Calculated properties

Crystal & Case & Functional & Remark & ¹⁷O C_Q [MHz] \\
\hline
amorphous InGaZnO$_4$ & O atom (bonded to 1 In, 2 Ga and 2 Zn; 3.66 Å from the defect) at interstitial H (charge -1; as H on metal; nearest metals Zn at 1.7 Å, In at 1.8 Å, Ga at 2.9 Å, Zn at 3.0 Å and In at 3.2 Å) & LAK on r2SCAN geometries & such values missed their lab check; a learned potential made the glass; usually not the lowest form at this charge; includes a lasting rearrangement of the glass & 1.93 \\